## (101) surface of α-cristobalite SiO2 with a single-silanol density of 4.9 nm⁻², C atom (bonded to 2 H, O and C; one of 4 alike) of intact adsorbed Zr(OEt)4, θ = 0.61 nm⁻²
HSE06 ΔSCF on r²SCAN+rVV10 geometries results
remark: its lab check passed, but had no case like this
C 1s BE (vs. E_vac of the adsorbate-free surface, one-point calibration to experiment): 291.80 eV